Calculated properties

r2SCAN+rVV10 predicts that neutral aluminum on the copper site (next to 4 Al, 6 Cu and 2 Ni) in Al2Cu5Ni (P4/mmm) (32 atoms per supercell, pure elements as reference) has a formation energy of -0.5 eV.
hybrid DFT (HSE06) predicts that CHf2N4(11-20) (P-3m1) (7.0 Å thick film) has a theoretical bandgap energy of 3.1 eV.